Computed values

Formula	System	Theory	Remark	Estimated residual outward kinetic energy of HfS₃ after escape, for a recoil energy of 16.34 eV [eV]	Estimated residual outward kinetic energy of HfS₃ after escape, for a recoil energy of 18.45 eV [eV]
initially bare monoclinic HfO2(-111), then modified (O replaced by S: 6.9 per nm²)	recoil ejection of HfS from the surface, kick along the outward normal to the group HfS as a whole with ligands that it shared with its neighbours, which has 4 Hf-S and 1 S-Hf bonds to the surface and whose Hf lies 1.21 Å below the highest atom, 1.31 nm² cell at 0 K	r2SCAN molecular dynamics	not checked against measurements	0.32	3.2